First-principles data

compound; symmetry; method; mean density of states in a window of roughly ±0.2 eV centred on E_F [states/eV per atom]
Hf2IrSi2; Immm; r2SCAN+rVV10; 0.499